Computed values

HSE06 on r2SCAN+rVV10 geometries predicts that Hf₀.₅Zr₀.₅O₂ (polar orthorhombic Pca2₁) doped with Lu on 6.25% of the cation sublattice and charge-balanced by vacancies on 1.56% of O sites (film constrained in plane to the (001) net of the polar phase, biaxially strained by +2%, own lowest-energy orientation, alloy modeled by one Hf₁₅Zr₁₅Lu₂O₆₃ SQS) (remark: not checked against measurements) has a highest occupied electronic level measured from that of the polar Pca2_1 film, with energies lined up at the anions of -0.02 eV and a CBM position referenced to the CBM of the polar Pca21 film, using anion alignment of 0.04 eV.
HSE06 on r2SCAN+rVV10 geometries predicts that antipolar orthorhombic (Pbca) Hf0.5Zr0.5O2 (clamped to the polar phase's (101) plane at 0% biaxial strain, in its own lowest orientation, one quasi-random Hf16Zr16O64 cell) (remark: not checked against measurements) has a highest occupied electronic level measured from that of the polar Pca2_1 film, with energies lined up at the anions of -0.11 eV and a CBM position referenced to the CBM of the polar Pca21 film, using anion alignment of -0.18 eV.
HSE06 on r2SCAN+rVV10 geometries gives Ca-doped tetragonal (P42/nmc) Hf₀.₅Zr₀.₅O₂ with Ca on 6.25% of cation sites and compensating vacancies on 3.12% of O sites (film constrained in plane to the (111) net of the polar phase, biaxially strained by -2%, own lowest-energy orientation, alloy modeled by one Hf₁₅Zr₁₅Ca₂O₆₂ SQS) (remark: not checked against measurements; the tetragonal cell is distorted, and is tetragonal only on average) a highest occupied electronic level measured from that of the polar Pca2_1 film, with energies lined up at the anions of 0.02 eV and a CBM position referenced to the CBM of the polar Pca21 film, using anion alignment of 0.29 eV.
HSE06 on r2SCAN+rVV10 geometries predicts that polar o-HfO₂ co-doped on the cation sublattice with Al (6.25%) and Nb (6.25%) (film constrained in plane to the (001) net of the polar phase, biaxially strained by -2%, own lowest-energy orientation, alloy modeled by one Hf₂₈Al₂Nb₂O₆₄ SQS) (remark: not checked against measurements) has a highest occupied electronic level measured from that of the polar Pca2_1 film, with energies lined up at the anions of -0.05 eV and a CBM position referenced to the CBM of the polar Pca21 film, using anion alignment of -0.04 eV.
HSE06 on r2SCAN+rVV10 geometries gives La-doped tetragonal (P42/nmc) Hf₀.₅Zr₀.₅O₂ with La on 12.5% of cation sites and compensating vacancies on 3.12% of O sites (film constrained in plane to the (001) net of the polar phase, biaxially strained by +2%, own lowest-energy orientation, alloy modeled by one Hf₁₄Zr₁₄La₄O₆₂ SQS) (remark: not checked against measurements; the polar phase is strongly distorted; the tetragonal cell is distorted, and is tetragonal only on average) a highest occupied electronic level measured from that of the polar Pca2_1 film, with energies lined up at the anions of 0.18 eV and a CBM position referenced to the CBM of the polar Pca21 film, using anion alignment of 0.24 eV.
HSE06 on r2SCAN+rVV10 geometries predicts that polar orthorhombic (Pca21) HfO2 with Sc on 12.5% of the cation sites and compensating vacancies on 3.12% of the O sites (clamped to the polar phase's (111) plane at +2% biaxial strain, in its own lowest orientation, one quasi-random Hf28Sc4O62 cell) (remark: not checked against measurements) has a highest occupied electronic level measured from that of the polar Pca2_1 film, with energies lined up at the anions of 0.00 eV and a CBM position referenced to the CBM of the polar Pca21 film, using anion alignment of 0.00 eV.
HSE06 on r2SCAN+rVV10 geometries predicts that antipolar o-HfO₂ (Pbca) with 6.25% Y cation substitution compensated by 1.56% vacancies on the O sublattice (film constrained in plane to the (111) net of the polar phase, biaxially strained by 0%, own lowest-energy orientation, alloy modeled by one Hf₃₀Y₂O₆₃ SQS) (remark: not checked against measurements) has a highest occupied electronic level measured from that of the polar Pca2_1 film, with energies lined up at the anions of -0.12 eV and a CBM position referenced to the CBM of the polar Pca21 film, using anion alignment of 0.45 eV.